With r²SCAN + T-matrix and Boltzmann transport, we obtain for S_{C} in 4H-silicon carbide (space group P6_3mc) (4H polytype, hexagonal (h) C site, charge +2, no free-carrier scattering, 1e20 defects/cm³, averaged over directions) (remark: this method missed its lab check on dopants that give free carriers; the defect's scattering is probably a little low) a κ_L reduction at 300 K of 34 % and an increase in thermal resistivity at 300 K of 1.2 m K/kW.